{"formula": "surface reaction HCOOH_ads → HCOO_ads + H_ads on Mo(321) with 1.2 × 10¹⁴ cm⁻² of preadsorbed C6H6", "case": "supercell area of 1.67 nm²", "xc": "harmonic transition-state theory on rev-vdW-DF2", "remark": "this method missed its lab check on clean surfaces' barriers", "log10 of the forward rate constant in s⁻¹ at 200 °C": 9.1, "log10 of the forward rate constant in s⁻¹ at 300 °C": 9.7, "log10 of the forward rate constant in s⁻¹ at 400 °C": 10.1, "log10 of the reverse reaction rate per site in s⁻¹ at unit coverages and 300 °C": -3.8}
{"formula": "reaction TaCp(NH)* → Ta(NH)* + (Cp)* on N-terminated ε-TaN(10-11)", "xc": "harmonic transition-state theory on r2SCAN+rVV10//rev-vdW-DF2", "remark": "the same calculation in rev-vdW-DF2 missed its lab check on barriers; the saddle has no imaginary mode on a rigid slab; a much lower path may exist", "log10 of the forward rate constant in s⁻¹ at 200 °C": -17.1, "log10 of the forward rate constant in s⁻¹ at 300 °C": -12.0, "log10 of the forward rate constant in s⁻¹ at 400 °C": -8.4, "log10 of the reverse reaction rate per site in s⁻¹ at unit coverages and 300 °C": -4.8}
{"formula": "reaction Mo((CH3)3CN)2* → Mo((CH3)3CN)* + (CH3)3CN* on Mo/Si-terminated tetragonal MoSi2(110)", "xc": "harmonic transition-state theory on optB88-vdW//rev-vdW-DF2", "remark": "the same calculation in rev-vdW-DF2 missed its lab check on barriers", "log10 of the forward rate constant in s⁻¹ at 200 °C": -1.4, "log10 of the forward rate constant in s⁻¹ at 300 °C": 1.1, "log10 of the forward rate constant in s⁻¹ at 400 °C": 2.9, "log10 of the reverse reaction rate per site in s⁻¹ at unit coverages and 300 °C": 5.0}
{"formula": "the reaction NiCp(NO)* → Ni(NO)* + (Cp)* on Ni-terminated δ-Ni2Si(100) (axes b < a < c) precovered with 22.9 Ni per nm²", "case": "1.05 nm² cell", "xc": "harmonic transition-state theory on optB88-vdW//rev-vdW-DF2", "remark": "the same calculation in rev-vdW-DF2 missed its lab check on clean surfaces' barriers; the saddle has no imaginary mode on a rigid slab; may be too fast, as any rise to the separated fragments isn't counted", "log10 of the forward rate constant in s⁻¹ at 200 °C": 11.5, "log10 of the forward rate constant in s⁻¹ at 300 °C": 11.8, "log10 of the forward rate constant in s⁻¹ at 400 °C": 12.0, "log₁₀ of the surface reaction probability per collision from the gas phase at 300 °C": 0.0}
{"formula": "reaction Rh(acac)3* → Rh(CH3C(O)CHC(CH2)O)(acac)2* + H* on Rh(211) precovered with 4.5 Si per nm²", "case": "1.78 nm² cell, acac: acetylacetonate", "xc": "harmonic transition-state theory on r2SCAN+rVV10//rev-vdW-DF2", "remark": "the same calculation in rev-vdW-DF2 missed its lab check on clean surfaces' barriers; the slab's lower magnetic state isn't used; may be too fast, as any rise to the separated fragments isn't counted", "log10 of the forward rate constant in s⁻¹ at 200 °C": 8.1, "log10 of the forward rate constant in s⁻¹ at 300 °C": 8.9, "log10 of the forward rate constant in s⁻¹ at 400 °C": 9.5, "log₁₀ of the surface reaction probability per collision from the gas phase at 300 °C": 0.0}
{"formula": "the reaction CHCHCHCHCCH* → CHCHCCHCCH* + H* on Ir(100)", "xc": "harmonic transition-state theory on RPBE//rev-vdW-DF2", "log10 of the forward rate constant in s⁻¹ at 200 °C": 6.9, "log10 of the forward rate constant in s⁻¹ at 300 °C": 8.0, "log10 of the forward rate constant in s⁻¹ at 400 °C": 8.8, "log10 of the reverse reaction rate per site in s⁻¹ at unit coverages and 300 °C": 6.2}
{"formula": "the reaction NH3* → NH2* + H* on Ru(0001) precovered with 2.9 CH2CHCH2 per nm²", "case": "1.02 nm² cell", "xc": "harmonic transition-state theory on optB88-vdW//rev-vdW-DF2", "remark": "the same calculation in rev-vdW-DF2 missed its lab check on clean surfaces' barriers", "log10 of the forward rate constant in s⁻¹ at 200 °C": 4.5, "log10 of the forward rate constant in s⁻¹ at 300 °C": 6.1, "log10 of the forward rate constant in s⁻¹ at 400 °C": 7.2, "log10 of the reverse reaction rate per site in s⁻¹ at unit coverages and 300 °C": 1.8}
{"formula": "the reaction SiHI3* → SiI3* + H* on Si-terminated HfSi(210) (axes b < c < a)", "xc": "harmonic transition-state theory on rev-vdW-DF2", "remark": "this method missed its lab check on barriers; an adsorbate has partly split; it probably has a faster way to split; only an estimate, as no saddle converged; further bonds break past the saddle", "log10 of the forward rate constant in s⁻¹ at 200 °C": 4.2, "log10 of the forward rate constant in s⁻¹ at 300 °C": 5.7, "log10 of the forward rate constant in s⁻¹ at 400 °C": 6.8, "log10 of the reverse reaction rate per site in s⁻¹ at unit coverages and 300 °C": 1.6}
{"formula": "decomposition of chemisorbed or physisorbed SiCl3F to surface-bound SiCl3 and F on Co/Si-terminated CoSi2(110)", "xc": "harmonic transition-state theory on optB88-vdW//rev-vdW-DF2", "remark": "the same calculation in rev-vdW-DF2 missed its lab check on barriers; the path may rise further; only an estimate, as no saddle converged", "log10 of the forward rate constant in s⁻¹ at 200 °C": 4.3, "log10 of the forward rate constant in s⁻¹ at 300 °C": 5.7, "log10 of the forward rate constant in s⁻¹ at 400 °C": 6.6, "log10 of the reverse reaction rate per site in s⁻¹ at unit coverages and 300 °C": 0.9, "log₁₀ of the surface reaction probability per collision from the gas phase at 300 °C": -6.3}
{"formula": "*Al(C2H5)3 + *RuCl4 → *Al(C2H5)3Cl + *RuCl3 on the mixed Al/Ru-terminated RuAl(110) surface", "xc": "harmonic transition-state theory on r2SCAN+rVV10//rev-vdW-DF2", "remark": "the same calculation in rev-vdW-DF2 missed its lab check on barriers; close to its periodic image, so may depend on the cell's size; the path's real top is probably higher; only an estimate, as no saddle converged; the slab's lower magnetic state isn't used; further bonds break past the saddle", "200 °C forward rate constant per site at unit coverages, log10(k/s⁻¹)": -7.9, "300 °C forward rate constant per site at unit coverages, log10(k/s⁻¹)": -4.2, "400 °C forward rate constant per site at unit coverages, log10(k/s⁻¹)": -1.7}
{"formula": "the reaction Sc(Me-amd)Cp2* + H* → Sc(Me-amd)(Cp)* + CpH* on Al/Sc-terminated Al3Sc(111) precovered with 6.9 H per nm²", "case": "2.03 nm² cell, Me-amd: N,N'-dimethylacetamidinate", "xc": "harmonic transition-state theory on rev-vdW-DF2", "remark": "this method missed its lab check on clean surfaces' barriers; the layer rearranges into a higher form than its reference, and a lower one may exist; the search may have missed a lower arrangement of the layer; the barrier may be too low, as DFT didn't follow the whole path; DFT didn't follow the whole path; the saddle is mainly another motion than the bond's breaking; may be too fast, as any rise to the separated fragments isn't counted", "200 °C forward rate constant per site at unit coverages, log10(k/s⁻¹)": -4.2, "300 °C forward rate constant per site at unit coverages, log10(k/s⁻¹)": -1.2, "400 °C forward rate constant per site at unit coverages, log10(k/s⁻¹)": 0.9}
{"formula": "reaction TiCpCl2* → TiCpCl* + Cl* on Si-terminated TiSi(210) (axes b < c < a)", "xc": "harmonic transition-state theory on rev-vdW-DF2", "remark": "this method missed its lab check on barriers", "log10 of the forward rate constant in s⁻¹ at 200 °C": 8.0, "log10 of the forward rate constant in s⁻¹ at 300 °C": 8.9, "log10 of the forward rate constant in s⁻¹ at 400 °C": 9.5, "log10 of the reverse reaction rate per site in s⁻¹ at unit coverages and 300 °C": 10.9}
{"formula": "the reaction Nb(CH3)3Cl2* + H* → Nb(CH3)2Cl2* + CH4* on Si-terminated NbSi2(10-12) precovered with 9.8 H per nm²", "case": "1.53 nm² cell", "xc": "harmonic transition-state theory on RPBE//rev-vdW-DF2", "remark": "the layer rearranges into a higher form than its reference, and a lower one may exist; may be too fast, as any rise to the separated fragments isn't counted", "200 °C forward rate constant per site at unit coverages, log10(k/s⁻¹)": 9.5, "300 °C forward rate constant per site at unit coverages, log10(k/s⁻¹)": 10.3, "400 °C forward rate constant per site at unit coverages, log10(k/s⁻¹)": 10.8}
{"formula": "*TiCl4 + *SiI3 → *TiCl3 + *SiClI3 on the mixed Si/Ti-terminated Ti5Si3(0001) surface", "xc": "harmonic transition-state theory on optB88-vdW//rev-vdW-DF2", "remark": "the same calculation in rev-vdW-DF2 missed its lab check on barriers; the program warned about an electronic state; close to its periodic image, so may depend on the cell's size; a much lower path may exist; the path's real top is probably higher; only an estimate, as no saddle converged", "200 °C forward rate constant per site at unit coverages, log10(k/s⁻¹)": -11.1, "300 °C forward rate constant per site at unit coverages, log10(k/s⁻¹)": -6.9, "400 °C forward rate constant per site at unit coverages, log10(k/s⁻¹)": -4.0}
{"formula": "the reaction CH3CH2CH3* → CH3CH2CH2* + H* on Al-terminated NiAl(100)", "xc": "harmonic transition-state theory on optB88-vdW//rev-vdW-DF2", "remark": "the same calculation in rev-vdW-DF2 missed its lab check on barriers", "log10 of the forward rate constant in s⁻¹ at 200 °C": 2.8, "log10 of the forward rate constant in s⁻¹ at 300 °C": 4.4, "log10 of the forward rate constant in s⁻¹ at 400 °C": 5.4, "log10 of the reverse reaction rate per site in s⁻¹ at unit coverages and 300 °C": -1.3, "log₁₀ of the surface reaction probability per collision from the gas phase at 300 °C": -7.8}
{"formula": "the reaction cyclo[CCCHCHCHCH]* → cyclo[CCCCHCHCH]* + H* on Si/Ti-terminated C54-TiSi2(131) (axes a < b < c)", "xc": "harmonic transition-state theory on rev-vdW-DF2", "remark": "this method missed its lab check on barriers", "log10 of the forward rate constant in s⁻¹ at 200 °C": 1.4, "log10 of the forward rate constant in s⁻¹ at 300 °C": 3.5, "log10 of the forward rate constant in s⁻¹ at 400 °C": 5.0, "log10 of the reverse reaction rate per site in s⁻¹ at unit coverages and 300 °C": 7.5}
{"formula": "reaction P(CH3)2* → PCH3* + CH3* on Al/Cu-terminated θ-CuAl2(101)", "xc": "harmonic transition-state theory on RPBE//rev-vdW-DF2", "remark": "the surface itself rearranges", "log10 of the forward rate constant in s⁻¹ at 200 °C": -4.4, "log10 of the forward rate constant in s⁻¹ at 300 °C": -1.4, "log10 of the forward rate constant in s⁻¹ at 400 °C": 0.7, "log10 of the reverse reaction rate per site in s⁻¹ at unit coverages and 300 °C": -2.3}
{"formula": "SiCl(CH3)3* dissociation into SiCl(CH3)2* and CH3* on Cu(111)", "xc": "harmonic transition-state theory on r2SCAN+rVV10//rev-vdW-DF2", "remark": "the same calculation in rev-vdW-DF2 missed its lab check on barriers; a lower path, on which other bonds change too, may exist; only an estimate, as no saddle converged", "log10 of the forward rate constant in s⁻¹ at 200 °C": -1.8, "log10 of the forward rate constant in s⁻¹ at 300 °C": 0.5, "log10 of the forward rate constant in s⁻¹ at 400 °C": 2.1, "log10 of the reverse reaction rate per site in s⁻¹ at unit coverages and 300 °C": 2.8, "log₁₀ of the surface reaction probability per collision from the gas phase at 300 °C": -10.4}
{"formula": "the reaction Al(CH3)2F* → Al(CH3)2* + F* on Al-terminated D023-ZrAl3(110)", "xc": "harmonic transition-state theory on rev-vdW-DF2", "remark": "this method missed its lab check on barriers", "log10 of the forward rate constant in s⁻¹ at 200 °C": 8.5, "log10 of the forward rate constant in s⁻¹ at 300 °C": 9.3, "log10 of the forward rate constant in s⁻¹ at 400 °C": 9.9, "log10 of the reverse reaction rate per site in s⁻¹ at unit coverages and 300 °C": 10.9, "log₁₀ of the surface reaction probability per collision from the gas phase at 300 °C": 0.0}
{"formula": "H-elimination step cyclo[C(CH3)CH2CH2CH2CH]* → cyclo[C(CH3)CH2CH2CHCH]* + H* on a HfN(100) slab with Hf/N termination", "xc": "harmonic transition-state theory on optB88-vdW//rev-vdW-DF2", "remark": "the same calculation in rev-vdW-DF2 missed its lab check on barriers", "log10 of the forward rate constant in s⁻¹ at 200 °C": 5.5, "log10 of the forward rate constant in s⁻¹ at 300 °C": 6.8, "log10 of the forward rate constant in s⁻¹ at 400 °C": 7.8, "log10 of the reverse reaction rate per site in s⁻¹ at unit coverages and 300 °C": 3.2, "log₁₀ of the surface reaction probability per collision from the gas phase at 300 °C": -0.3}
{"formula": "the reaction CH3C(CH3)O* + O* → CH3C(CH2)O* + OH* on W(110)", "xc": "harmonic transition-state theory on optB88-vdW//rev-vdW-DF2", "remark": "the same calculation in rev-vdW-DF2 missed its lab check on barriers", "200 °C forward rate constant per site at unit coverages, log10(k/s⁻¹)": -1.3, "300 °C forward rate constant per site at unit coverages, log10(k/s⁻¹)": 1.1, "400 °C forward rate constant per site at unit coverages, log10(k/s⁻¹)": 2.8, "log10 of the reverse reaction rate per site in s⁻¹ at unit coverages and 300 °C": 7.1}
{"formula": "the reaction SiH2I2* → SiH2I* + I* on Si-terminated MnP-type RhSi(011) (axes b < a < c) precovered with 8.8 Cl per nm²", "case": "1.58 nm² cell", "xc": "harmonic transition-state theory on RPBE//rev-vdW-DF2", "remark": "a lower path may have been missed; the reactant is unbound in this method, so this means little", "log10 of the forward rate constant in s⁻¹ at 200 °C": 2.8, "log10 of the forward rate constant in s⁻¹ at 300 °C": 4.6, "log10 of the forward rate constant in s⁻¹ at 400 °C": 5.9}
{"formula": "reaction Ni(CH2CHCH2)(Cp)* → Ni(Cp)* + CH2CHCH2* on Ni/Si-terminated NiSi(111) precovered with 4.3 I per nm²", "case": "supercell area of 1.16 nm²", "xc": "harmonic transition-state theory on optB88-vdW//rev-vdW-DF2", "remark": "the same calculation in rev-vdW-DF2 missed its lab check on clean surfaces' barriers; the layer rearranges into a higher form than its reference, and a lower one may exist; may be too fast, as any rise to the separated fragments isn't counted", "log10 of the forward rate constant in s⁻¹ at 200 °C": 1.6, "log10 of the forward rate constant in s⁻¹ at 300 °C": 3.7, "log10 of the forward rate constant in s⁻¹ at 400 °C": 5.1}
{"formula": "reaction H2* → 2 H* on Co/Si-terminated CoSi(100) precovered with 8.5 Cl per nm²", "case": "supercell area of 1.17 nm²", "xc": "harmonic transition-state theory on optB88-vdW//rev-vdW-DF2", "remark": "the same calculation in rev-vdW-DF2 missed its lab check on clean surfaces' barriers; the surface itself rearranges", "log10 of the forward rate constant in s⁻¹ at 200 °C": 10.0, "log10 of the forward rate constant in s⁻¹ at 300 °C": 10.5, "log10 of the forward rate constant in s⁻¹ at 400 °C": 10.9, "log10 of the reverse reaction rate per site in s⁻¹ at unit coverages and 300 °C": 11.5}